IrB (Pnma, no. 62), (010) slab, t_film = 7.7 Å by GGA-PBEsol => D(E) averaged from about 0.4 eV below to about 0.4 eV above EF 0.300 states/eV per atom
RhAg8 (I4/mmm, no. 139) by HSE06 hybrid DFT => D(E) averaged from about 0.2 eV below to about 0.2 eV above EF 0.286 states/eV per atom
Y2IrRh3Ge4 (P-4m2, no. 115) by DFT-LDA => D(E) averaged from about 0.4 eV below to about 0.4 eV above EF 0.489 states/eV per atom
MgScZr (P4/nmm, no. 129) by r2SCAN meta-GGA => volume 23.4 Å³ per atom
Zr4Zn3Al (P4/mmm, no. 123) by r2SCAN+SOC => D(E) averaged from about 0.4 eV below to about 0.4 eV above EF 0.669 states/eV per atom
Cs2Li4AsSb (Pmm2, no. 25), lead substitutional on lithium (Pb_Li) (next to 1 As, 3 Li and 2 Sb), 1 in every 16 substituted by rev-vdW-DF2 (remark: doubtful) => total magnetization of the cell 0.223 μ_B, maximum spin magnetic moment on a single atom 0.027 μ_B
ScNi4As2 (P4_2/mnm, no. 136), neutral nickel vacancy defect (Vac_Ni), simulation box of 28 atoms by r2SCAN meta-GGA => D(E) averaged from about 0.4 eV below to about 0.4 eV above EF 0.726 states/eV per atom
Zr2Br5Cl (Amm2), neutral Zr interstitial, 32-atom cell, from the pure elements by rVV10 => E_f 1.62 eV